Computed values

Within r2SCAN, rhombohedral TaNb2Au6 (space group #166) is found to have a DOS near EF (about ±0.2 eV) of 0.274 states/eV per atom.
tetragonal ZnFeSb (space group #129) (on the lattice of CuFeSb) was studied in HISS, where its DOS near EF (about ±0.2 eV) equals 0.162 states/eV per atom, its spin polarization near the Fermi level equals 24.10 % and its max. atomic spin moment ms equals 3.120 Bohr magnetons.
tetragonal V3Cr5 (space group #123) was studied in LDA, where its DOS near EF (about ±0.2 eV) equals 0.622 states/eV per atom.
Within HISS+SOC, rhombohedral SrNiGe2 (space group #166) is found to have a DOS near EF (about ±0.2 eV) of 0.242 states/eV per atom and a mean carrier speed at the Fermi energy of 8.623 10⁵ m/s.
Within HSE06, orthorhombic Ta2HfAsP2 (space group #38) (on the lattice of Ta2NbAsP2) is found to have a DOS near EF (about ±0.2 eV) of 0.443 states/eV per atom.
Within r2SCAN, rhombohedral Cd2HgCu2S5 (space group #160) is found to have a DOS near EF (about ±0.2 eV) of 0.524 states/eV per atom.
hexagonal Zr3IrZnNiAl3 (space group #174) was studied in WC, where its DOS near EF (about ±0.2 eV) equals 0.405 states/eV per atom.
orthorhombic PbSn (space group #51) was studied in PBEsol, where its DOS near EF (about ±0.2 eV) equals 0.195 states/eV per atom and its mean carrier speed at the Fermi energy equals 6.857 10⁵ m/s.
Within mTASK, monoclinic Cu5Au (space group #12) (on the lattice of Cu5In) is found to have a DOS near EF (about ±0.2 eV) of 0.263 states/eV per atom.
Within PBEsol, tetragonal TiPtPd2 (space group #123) (remark: doubtful: the average over energy may be far from the value at the Fermi level itself, and can even change the other way) is found to have a DOS near EF (about ±0.2 eV) of 0.393 states/eV per atom and a mean carrier speed at the Fermi energy of 2.431 10⁵ m/s.
Within LDA, GaAl3N2Sb2 (space group P3m1) is found to have a DOS near EF (about ±0.2 eV) of 0.232 states/eV per atom.
Within SCAN, cubic GaY2Ag (space group #225) (on the lattice of MgY2Ag) is found to have a DOS near EF (about ±0.2 eV) of 0.594 states/eV per atom and a mean carrier speed at the Fermi energy of 3.753 10⁵ m/s.